| compound | space group | system | theory | remark | result |
|---|---|---|---|---|---|
| Sb3Te2S | P-3m1 | neutral B interstitial defect, 48-atom host supercell, chemical potentials taken from the elemental phases | r2SCAN+D3(BJ) | doubtful | defect formation energy 2.6 eV |
| (100) ordered Mg0.5Hg0.25Zn0.25S surface | I-42m | 14.2 Å thick film | DFT (PBEsol) | - | calculated minimum vertical band gap 1.697 eV |
| La2ScIr4Ga3 | C222 | Ru substituting for Ir (site 3 of 3), 1 in 12 | r2SCAN meta-GGA | - | length of lattice vector a 5.999 angstrom; cell length b 6.006 angstrom; lattice constant c 10.83 angstrom; mean dopant-site bond length (CN = 5) 2.595 angstrom; relative change in volume per atom -0.147 % |
| (101) Hf2TaGe2 surface | P4/mbm | 9.8 Å thick film | r2SCAN meta-GGA | - | electronic density of states near the Fermi level (within about 0.2 eV) 0.520 states/eV per atom |
| Hf2TiNi4Si4 | Immm | substitutional Ag impurity at the Ni site, site fraction 1/12 | HSE06 hybrid DFT | - | substitution energy E_sub 2.3 eV |
| KFeAlH6 | C2 | - | SevenNet-l3i5+D3(BJ) (machine-learned potential) | doubtful: it relaxed to a cell whose proportions differ from the given one's by over 8% | volume per atom 10 Å³/atom |
| CaFe2Ni3 | P6/mmm | neutral Fe vacancy, supercell size: 36 atoms | r2SCAN meta-GGA | - | electronic density of states near the Fermi level (within about 0.4 eV) 0.528 states/eV per atom; spin polarization around the Fermi energy -49.18 %; total spin magnetic moment of the cell 41.66 Bohr magnetons; largest atomic spin magnetic moment 3.050 Bohr magnetons |
| ordered Mg0.5Zn0.5In2O4 | R3m | - | BEEF-vdW | - | calculated widest band gap in the vicinity of the Fermi level 1.462 eV; calculated gap between the highest occupied and lowest unoccupied levels 1.462 eV |
| CaZrV2O8 | I-4m2 | (100) surface, 10.5 Å film | LDA+U | - | calculated minimum vertical band gap 2.797 eV |
| Sr3Ca4 | - | (101) film, about 9 Å thick ({710} on the underlying cubic axes), with Y for the outermost Ca | r2SCAN meta-GGA | - | calculated VBM–CBM gap 0.0 eV |
| CaY6Se8 | Fm-3m | substitutional S impurity at the Se site (5-fold site), 12.5% S-doped | TASK | - | electronic density of states near the Fermi level (within about 0.4 eV) 0.227 states/eV per atom |
| La6PtZn5 | Cmmm | - | DFT (PBEsol) | without LO-TO splitting | highest phonon wavenumber at q = 0 (without LO–TO splitting) 142 1/cm |